DFT (r2SCAN) gives AuRhTaTi (space group P4mm) an interband ε2 (0.5 eV) of 63, an interband ε2 (0.75 eV) of 45, an interband ε2 (1 eV) of 41, an interband ε2 (1.25 eV) of 32, an interband ε2 (1.5 eV) of 26 and an interband ε2 (2 eV) of 21. DFT (r2SCAN) predicts that SnIr₂P (space group P2₁/c) has an interband ε2 (3 eV) of 17 and an interband ε2 (5 eV) of 12. r2SCAN+rVV10 gives Sn₃AsTe₂ (space group I4/mmm) an interband ε2 (3 eV) of 15 and an interband ε2 (5 eV) of 3.0. DFT (r2SCAN) predicts that Al₃Hf₂C₄ (space group P6₃/mmc) has an interband ε2 (0.5 eV) of 0.00, an interband ε2 (0.75 eV) of 0.00, an interband ε2 (1 eV) of 0.01, an interband ε2 (1.25 eV) of 0.08, an interband ε2 (1.5 eV) of 0.58 and an interband ε2 (2 eV) of 5.6.